First-principles data

MS-B86bl predicts that the SnSi3(100) surface (Pmmn) (12.1 Å film, hydrogen-capped) has a VBM depth below vacuum of 4.75 eV.
HSE03 predicts that W_Ti in Ti4N5 (I4/m) (1 in 16) has a DOS near EF (about ±0.4 eV) of 0.214 states/eV per atom.
GGA-PBEsol predicts that neutral V_Sr (4-fold site) in Ta2Sr3O8 (R-3m) (52-atom cell, from the pure elements) (remark: doubtful: the cell's symmetry or starting geometry may have kept it from a lower structure) has an E_form of 8.95 eV.
MACE-MPA-0 (machine-learned potential) gives Ni_Ag in TaAgCl6 (R-3) (1 in 4) a ΔE_sub of 0.25 eV.
GGA-PBEsol gives a neutral Ti-on-Sr antisite in cubic SrTiO3 (Pm-3m) (40-atom cell) (remark: doubtful: the cell's symmetry or starting geometry may have kept it from a lower structure) a M_tot per cell of 1.992 Bohr magnetons and a largest single-site spin moment (m_max) of 1.416 Bohr magnetons.
r²SCAN gives TlBeCl3 (C2/m) a directionally averaged hole effective mass (harmonic mean) of 1.695 m0.
MS-PBEl gives In2Se3S2 (Cm) a calculated electronic band gap of 1.03 eV.
SevenNet-0 (machine-learned potential) gives Ni2Ta2GeSi (Pmc21) an atomic volume of 13.9 Å^3/atom.
HSE predicts that the (001) surface of Hf2TiO6 (P42/mnm) (4.7 Å film) has a calculated electronic band gap of 3.39 eV.
N12 predicts that Al substituting for Fe in Ta3W2Fe (P4/mmm) (1 in 4) has a DOS near EF (about ±0.4 eV) of 0.710 states/eV per atom, an electron spin polarization in an energy window around EF of 13.27 %, a M_tot per cell of 1.873 Bohr magnetons and a largest single-site spin moment (m_max) of 1.067 Bohr magnetons.
HSEsol predicts that the SnCa3(0001) surface (P63/m) (11.0 Å film) has a DOS near EF (about ±0.2 eV) of 0.614 states/eV per atom.
optB88-vdW predicts that the Rh3Ti(111) surface (Pm-3m) (6.6 Å film) has a DOS near EF (about ±0.2 eV) of 1.258 states/eV per atom.